Calculated properties

With r²SCAN, we obtain for a Zn atom (bonded to 4 O; 3.86 Å from the defect) at interstitial H (charge +1; as a hydroxyl; nearest metals Zn at 2.4 Å, Ga at 2.4 Å, In at 2.4 Å, In at 2.5 Å and Zn at 2.6 Å) in amorphous 5:1:3 indium-gallium-zinc oxide (remark: such values missed their lab check; a learned potential made the glass; the sign means little, as η is near 1) a nuclear quadrupole coupling constant C_Q of ⁶⁷Zn of -21.3 MHz and an EFG asymmetry parameter η of 0.92. With PBEsol ΔSCF on r2SCAN geometries, we obtain for a Ti atom (bonded to 1 C at 2.23 Å, 1 N at 2.23 Å, 3 Al at 2.68 to 2.94 Å and 1 Hf at 3.20 Å; bonded to the added N; in the electrode's outer plane) at N on O's site (1.7 Å into the monoclinic HfO2(001) from the electrode's outer plane) in a stack of monoclinic HfO2(001) between Ti3AlC(001) electrodes (remark: atoms' shifts narrowly missed their lab check; one small model of the interface; atoms move off their sites; the stack's own moments are left out) a ΔE$_{B}$(Ti 2p) relative to the same atom in the defect-free system of -0.10 eV, an initial-state part of the defect-induced Ti 2p BE shift (same atom, with vs. without the defect) of -0.09 eV and a final-state relaxation contribution to the Ti 2p BE shift vs. the same atom with no defect of -0.01 eV. Calculations on a Ga atom (bonded to 5 O at 1.85 to 2.21 Å) in amorphous Ga-Zn-O with Ga:Zn = 1:5 (pristine structure from quench run 6) with LAK on r2SCAN geometries (remark: such values missed their lab check; a learned potential made the glass) yield a ⁷¹Ga C_Q of 15.6 MHz. With r2SCAN molecular dynamics, we obtain for one impact of a neutral 25 eV Ar atom on SiO$_{2}$ α-quartz (0001) with 9.7 Q2 (geminal) silanols per nm² (incident along the normal, aimed at a point 0.1 Å from the highest Si atom, on a line that passes 1.36 Å from O at the top and 1.42 Å from O 0.2 Å below the top, slab at 0 K, at the moment of the greatest force on the projectile) (remark: the total energy wasn't well conserved; one trajectory, not a mean) a kinetic energy carried by the projectile of 4.91 eV. With HSE06-D3(BJ)//r2SCAN+rVV10 with a ωB97M-V cluster correction, we obtain for the reaction Si-H* + Ta(NMe2)5 → Si-NMe2* + TaH(NMe2)4 (ligand's swap with surface hydrogen) on Si(100)-(2×1) with a monolayer of hydrogen (one H on every dimerized Si) (slab area 1.18 nm² per cell) (remark: not checked against measurements) an E(TS) − E(adsorbed reactants) of 1.27 eV, an energy of the activated complex with the isolated reactants taken as zero of 0.34 eV, a backward activation energy from the adsorbed product complex of 0.47 eV and an overall E$_{a}$ (max. rise from any state to a later state, incl. desorption) of 1.27 eV. With HSE06 on r2SCAN geometries, we obtain for AlAs (F-43m) with C on 3.12% of the As sites (6.8×10²⁰ cm⁻³) (periodic array of neutral dopants, at the undoped r2SCAN lattice, no spin-orbit coupling) (remark: not checked against measurements) a number of free holes per dopant atom of 1 and a computed band gap E$_{g}$ of the undoped host of 2.086 eV. With DFT-LDA, we obtain for Ruddlesden-Popper Ba3Hf2O7 ((001) film at -2% biaxial strain, space group Ccce, the ideal Ruddlesden-Popper cell's axes a ≤ b, single domain at 0 K and fixed strain) (remark: not checked against measurements) an out-of-plane dielectric constant between fields of ±1 MV/cm of 23.9, a field-induced polarization perpendicular to the film at 1 MV/cm of 2.03 μC/cm² and an energy-storage density W at 1 MV/cm normal to the film of 1.01 J/cm³. With binary-encounter-Bethe (BEB) theory on G0W0 levels//ωB97X-D3(BJ), we obtain for gaseous Mo(CO)(CNMe) (name: carbonyl(methyl isocyanide)molybdenum) (remark: not checked against measurements; a ground state's spin is unsure) an electron-impact total ionization cross section (TICS) at 50 eV of 18.1 Å², an electron-impact total ionization cross section (TICS) at 70 eV of 18.7 Å², an electron-impact total ionization cross section (TICS) at 100 eV of 18.1 Å², an electron-impact total ionization cross section (TICS) at 200 eV of 14.3 Å², an electron-impact total ionization cross section (TICS) at 500 eV of 8.42 Å² and an electron-impact total ionization cross section (TICS) at 1000 eV of 5.11 Å².